{"compound": "SnTiGe2Te2", "space_group": "#99", "method": "GGA-PBEsol", "enthalpy of formation [eV/atom]": -0.25}
{"compound": "ZrW2Mo2C5", "space_group": "P3m1", "method": "GGA-PBEsol", "enthalpy of formation [eV/atom]": -0.19}
{"compound": "InAl3As2Sb2", "space_group": "Cm", "method": "HSE", "enthalpy of formation [eV/atom]": -0.36}
{"compound": "Ba3Zn2P4", "space_group": "#12", "method": "r²SCAN", "enthalpy of formation [eV/atom]": -1.02}